P at the Si site with added H near the SiO2/Si(001) interface, interface structure 3 (z = 7.7 Å into Si, with z = 0 at interface 1) was studied in HSE06 hybrid DFT (remark: one site in one model; the passivant doesn't stay bonded at the defect; not checked against measurements), where its Eb (relative to H_i at 8.3 Å depth in Si, EF = EV + Eg/2 of Si, positive if bound) equals 0.29 eV and its binding energy relative to interstitial H at a depth of 8.3 Å in the Si (positive if bound) with the Fermi level at the Si conduction band minimum equals 0.63 eV.